Calculated properties

We ran r²SCAN+rVV10 on a capacitor at V = 0 (film: wurtzite Zn0.67Mg0.33O (0001), both electrodes: TiC (111) with C termination) (8 cation planes thick, ordered alloy with zigzag chains of the rarer cation, rock-salt TiC strained to fit the film, single domain, at the interface that the polarization points toward) (remark: not checked against measurements; the electrode is strained by up to 6.1%; an electrode reconstructed; an interface reacted; the film reconstructed here) and found that its areal density of contacts from the film's Zn to the electrode's C is 11.0 per nm², its shortest length of contacts from the film's Zn to the electrode's C is 2.06 Å, its mean length of contacts from the film's Zn to the electrode's C is 2.11 Å, its areal density of contacts from the film's O to the electrode's Ti is 22.0 per nm², its shortest length of contacts from the film's O to the electrode's Ti is 2.10 Å and its mean length of contacts from the film's O to the electrode's Ti is 2.14 Å.